DFT results

Pb6GeO8 (P63mc) was studied in DFT (r2SCAN), where its shear modulus μ equals 19 GPa and its Young's modulus of elasticity equals 46 GPa.
Within r2SCAN+U, triclinic Ti7Cr8YF48 (P-1, No. 2) is found to have a shear modulus μ of 30 GPa and a Young's modulus of elasticity of 67 GPa.
Within DFT (r2SCAN), monoclinic SnHgCu2TeSe3 (Cm, No. 8) is found to have a shear modulus μ of 21 GPa and a Young's modulus of elasticity of 56 GPa.
Within DFT (r2SCAN), kagome-staircase nickel orthovanadate is found to have a shear modulus μ of 72 GPa and a Young's modulus of elasticity of 185 GPa.
Within DFT (r2SCAN), monoclinic AlLa3C3 (P2_1/c, No. 14) is found to have a shear modulus μ of 26 GPa and a Young's modulus of elasticity of 70 GPa.
Within DFT (r2SCAN), rhombohedral Co3FeTb2 (R-3m, No. 166) is found to have a shear modulus μ of 35 GPa and a Young's modulus of elasticity of 96 GPa.
Within r2SCAN+rVV10, orthorhombic Sc2TeS2 (Immm, No. 71) is found to have a shear modulus μ of 34 GPa and a Young's modulus of elasticity of 85 GPa.
tetragonal Zn7OsSm16Sb32 (I-42m, No. 121) was studied in r2SCAN+rVV10, where its shear modulus μ equals 35 GPa and its Young's modulus of elasticity equals 89 GPa.
tetragonal AlZn2Nb (P4/mmm, No. 123) was studied in DFT (r2SCAN), where its shear modulus μ equals 93 GPa and its Young's modulus of elasticity equals 227 GPa.
MgHg2Se3 (Imm2) was studied in DFT (r2SCAN), where its shear modulus μ equals 15 GPa and its Young's modulus of elasticity equals 40 GPa.
monoclinic Zr6P2O (C2/m, No. 12) was studied in DFT (LDA), where its shear modulus μ equals 76 GPa and its Young's modulus of elasticity equals 198 GPa.
Within r2SCAN+U, monoclinic Co7MgB16O32 (C2, No. 5) is found to have a shear modulus μ of 105 GPa and a Young's modulus of elasticity of 265 GPa.
monoclinic Hf4Sc3N8 (C2/m, No. 12) was studied in r2SCAN+rVV10, where its shear modulus μ equals 172 GPa and its Young's modulus of elasticity equals 410 GPa.
Within r2SCAN+rVV10, SbS2 (C2/m) is found to have a shear modulus μ of 17 GPa and a Young's modulus of elasticity of 42 GPa.
Within DFT (r2SCAN), monoclinic AlNi2CoSi5 (C2/c, No. 15) is found to have a shear modulus μ of 80 GPa and a Young's modulus of elasticity of 208 GPa.
YGa2 (P6/mmm) was studied in DFT (r2SCAN), where its shear modulus μ equals 63 GPa and its Young's modulus of elasticity equals 151 GPa.
Mg11Mn2O13 (Immm) was studied in r2SCAN+U, where its shear modulus μ equals 120 GPa and its Young's modulus of elasticity equals 290 GPa.
Within DFT (r2SCAN), cubic InMnCo2 (Fm-3m, No. 225) is found to have a shear modulus μ of 73 GPa and a Young's modulus of elasticity of 183 GPa.
monoclinic Bi4Te3Se3 (Cm, No. 8) was studied in r2SCAN+rVV10, where its shear modulus μ equals 19 GPa and its Young's modulus of elasticity equals 47 GPa.
rhombohedral Sc7CoBr12 (R-3, No. 148) was studied in r2SCAN+rVV10, where its shear modulus μ equals 20 GPa and its Young's modulus of elasticity equals 49 GPa.
Within DFT (r2SCAN), Cd2P2O7 (C2/c) is found to have a shear modulus μ of 43 GPa and a Young's modulus of elasticity of 114 GPa.
Within r2SCAN+rVV10, Sc3Ni2Ir (P4/mmm) is found to have a shear modulus μ of 62 GPa and a Young's modulus of elasticity of 161 GPa.
Ta2Nb2Ru (I4/mmm) was studied in DFT (r2SCAN), where its shear modulus μ equals 83 GPa and its Young's modulus of elasticity equals 221 GPa.
krutaite (copper diselenide) was studied in r2SCAN+rVV10, where its shear modulus μ equals 32 GPa and its Young's modulus of elasticity equals 84 GPa.
cubic TcZr (Pm-3m, No. 221) was studied in DFT (r2SCAN), where its shear modulus μ equals 71 GPa and its Young's modulus of elasticity equals 187 GPa.
Within r2SCAN+rVV10, α-cadmium(II) sulfate is found to have a shear modulus μ of 31 GPa and a Young's modulus of elasticity of 83 GPa.
triclinic Ni9CuO10 (P-1, No. 2) was studied in DFT (r2SCAN), where its shear modulus μ equals 89 GPa and its Young's modulus of elasticity equals 235 GPa.
Sr2CrMoO6 (Fm-3m) was studied in DFT (r2SCAN), where its shear modulus μ equals 102 GPa and its Young's modulus of elasticity equals 259 GPa.
Within DFT (r2SCAN), alpha-lanthanum metaborate is found to have a shear modulus μ of 56 GPa and a Young's modulus of elasticity of 147 GPa.
tetragonal SnGeS4 (I-4, No. 82) was studied in DFT (r2SCAN), where its shear modulus μ equals 12 GPa and its Young's modulus of elasticity equals 29 GPa.
orthorhombic Zn3HgS4 (Pmn2_1, No. 31) was studied in DFT (r2SCAN), where its shear modulus μ equals 29 GPa and its Young's modulus of elasticity equals 76 GPa.
Within DFT (PBEsol), trigonal Ga4TiC4 (P-3m1, No. 164) is found to have a shear modulus μ of 108 GPa and a Young's modulus of elasticity of 267 GPa.